1. RbAg2HfF8 (C2/m): DFT (r2SCAN) nearest neighbours (Hf–F) 2.00 Å, nearest neighbours (Ag–F) 2.13 Å, nearest neighbours (Rb–F) 2.72 Å